Simulation summary

Task: estimate the SevenNet-0 (machine-learned potential) result for LiTaO3 [Cmcm].
Answer: energy relative to the R3c structure 146.0 meV/atom